crystal; theory; W_sep [J m-2]
TiN on 1.9 nm HfO2 and 0.7 nm SiO2, cap plane with 2 Zr, oxygen plane with 3 N, contact plane with 4 Mo; DFT-PBEsol; 7.47